Computed values

1. Mn4 Nb1 W1 (F4̄3m), substitutional molybdenum on the tungsten site (Mo_{W}), 1/4 substitution: PET-OMat-S (machine-learned potential) substitution energy 0.05 eV
2. C15 TaCo₂, substitutional chromium on the tantalum site (Cr_{Ta}), 1/8 substitution: PBEsol substitution energy 1.09 eV
3. La2IrPt3Si4 (P-4m2), Pd substituting for Pt (4-fold site), 1 in 12: PBEsol substitution energy 0.34 eV
4. In3NP2 (I-4m2), Ga substituting for In (next to 2 N and 2 P), 1 in 15: r2SCAN substitution energy -0.24 eV
5. Mg1 Pd4 Sn2 (R3̄m), substitutional platinum on the palladium site (Pt_{Pd}) (5-fold site), 1/16 substitution: r2SCAN substitution energy 0.02 eV
6. C2 Cu1 Sb1 Sc4 (P6̄m2), substitutional germanium on the antimony site (Ge_{Sb}), 1/4 substitution: HSE06 (remark: doubtful: the cells may differ in a second way, such as a distortion that only some of them made, so their differences needn't come from the stated change) substitution energy 0.26 eV
7. Ca2 Cu1 O3 (Immm), substitutional tellurium on the calcium site (Te_{Ca}), 1/10 substitution: r2SCAN (remark: doubtful: two programs disagree under PBEsol) substitution energy 6.48 eV
8. L12 Pd₃Sn (Pm3̄m), substitutional rhenium on the palladium site (Re_{Pd}), 1/24 substitution: MS-PBEl (remark: doubtful: it includes the strain energy of another functional's geometry) substitution energy 2.75 eV